InGaZnO4 in the amorphous phase, O atom (bonded to 3 In and 1 Zn at 1.91 to 2.29 Å), no defects, quench #6 by HSE06 on r2SCAN geometries (remark: such values missed their lab check; a learned potential made the glass) => C_Q(¹⁷O) -2.00 MHz
cyclic adsorbate cyclo[CCHCHCH(O)CHCH] on a Mo(110) slab by r2SCAN+rVV10//rev-vdW-DF2 (remark: the same calculation in rev-vdW-DF2 missed its lab check) => formation energy E_f with respect to gaseous H2O, CH4 and H2 5.35 eV
am-SiO2 with a surface OH concentration of 4.1 per nm², C atom (in a molecule with no bond to the surface; bonded to 2 C and S) of intact adsorbed PhSH, surface coverage 0.69 nm⁻² by PBEsol ΔSCF on r2SCAN+rVV10 geometries (remark: not checked against measurements; one small patch, and a learned potential made the glass; the surface is metastable, as it has a lower form) => core-level C 1s binding-energy shift (relative to C bonded to 2 C and S in gaseous PhSH) -0.61 eV
Si, O_{i}–N_{Si} pair, charge 0, spin 1/2, about C1 symmetry, nucleus: O with 2 Si at 1.62 to 1.64 Å, part of the defect, 3.65 Å from the atom with the most spin by HSE06 => a_iso(¹⁷O) -2.04 MHz, oxygen-17 anisotropic hyperfine constant b, defined by A∥ = a + 2b -0.74 MHz, ¹⁷O quadrupolar coupling constant C_Q -5.11 MHz, asymmetry parameter η 0.31, integrated spin magnetization in the atom's Voronoi volume 0.008 electrons, p-orbital spin population in the atom's PAW sphere 0.003 electrons
conversion of adsorbed CH3C(C)CC(CH2)CH2 and adsorbed oxygen into adsorbed CH3C(C)CC(CH)CH2 and adsorbed OH on Ru(10-15) by harmonic transition-state theory on optB88-vdW//rev-vdW-DF2 (remark: the same calculation in rev-vdW-DF2 missed its lab check on barriers) => log10 of the forward rate coefficient in s⁻¹ per surface site at 200 °C, for unit coverages of the reactants -2.5, log10 of the forward rate coefficient in s⁻¹ per surface site at 300 °C, for unit coverages of the reactants 0.3, log10 of the forward rate coefficient in s⁻¹ per surface site at 400 °C, for unit coverages of the reactants 2.3, log10 of the reverse rate constant in s⁻¹ at 300 °C, per site at unit coverages 2.7
amorphous HfO2 with 6.7 OH per nm², reaction Hf(NMe2)4 → HfC8H24N4(H)* (in which the surface's O-H bond parts, with what it took from the surface in brackets; Hf(NMe2)4 = tetrakis(dimethylamido)hafnium) at a full inhibitor layer of aniline (bound by aniline + OH* → C6H6N* + H2O; 4.2 per nm²), less one molecule per cell,, 1.19 nm² cell by rev-vdW-DF2//r2SCAN+rVV10 (remark: not checked against measurements; from a constrained structure, not a true saddle; one patch of a glass that a learned potential made) => transition-state energy relative to the separated reactants -0.62 eV, E_a from the adsorbed state 0.12 eV, transition-state energy difference between the inhibited and uninhibited surfaces (inhibited − uninhibited, each at its best site) 1.25 eV
aqueous-phase Ge–Ge cleavage reaction of Ge(GeH3)(OH)2-GeH3 (a cluster model for Ge) with HF, 3 extra explicit H2O, [etchant] = 1 M, associative pathway by LC-ωPBE-D3(BJ)/SMD//B3LYP-D4 (remark: this method missed its lab check) => Gibbs free energy of association of the separated reactants into the reactant complex at 25 °C 11.0 kJ mol⁻¹, Gibbs free energy at 25 °C of adduct intermediate Int1 referenced to the infinitely separated reactants 59.5 kJ mol⁻¹, Gibbs energy change from the separated reactants to transition state 2 (Ge–Ge bond scission) at 25 °C 145.7 kJ mol⁻¹, Gibbs energy of the 2nd intermediate with respect to the infinitely separated reactants at 25 °C (bond ruptured, new group attached to the centre) 139.8 kJ mol⁻¹, ΔG(TS3, 2 H transfers) vs. separated reactants at 25 °C 140.0 kJ mol⁻¹, product-complex free energy at 25 °C, referenced to the free reactants 0.1 kJ mol⁻¹
amorphous In-Ga-Zn oxide (In:Ga:Zn = 3:2:1), In atom (neighbours O at 2.01, 2.05, 2.10, 2.15, 2.40 and 2.63 Å; nearest metal Ga at 2.94 Å; 3.39 Å from the defect) at interstitial H (charge +1; as a hydroxyl; nearest metals Zn at 2.4 Å, Ga at 2.5 Å, In at 2.6 Å, In at 2.9 Å and Ga at 3.0 Å) by HSE06 ΔSCF on r2SCAN geometries (remark: not checked against measurements; a learned potential made the glass; without the cell's charged background, about 0.2 eV higher per unit of positive charge) => ΔE_B(In 3d) with respect to the pristine-film In average 0.11 eV